hybrid DFT (HSE06) gives a substitutional Co atom (Co$_{V}$) in body-centered cubic V (x_Co = 3.12%) a density of states within about 0.4 eV of the Fermi level of 1.141 states/eV per atom. DFT (LDA) predicts that the (100) face of ZnCa$_2$N$_2$ in I4/mmm, No. 139 (5.3 Å slab) has a surface energy of 1.63 J/m².